{"formula": "monoclinic Ag2ZnSi2 (silver zinc silicide)", "sg": "C2/m, #12", "xc": "DFT (PBEsol)", "V/N [Å3/atom]": 17.4}
{"formula": "monoclinic As5Ga6P", "sg": "Cm, #8", "xc": "GFN1-xTB (tight binding)", "V/N [Å3/atom]": 23.8}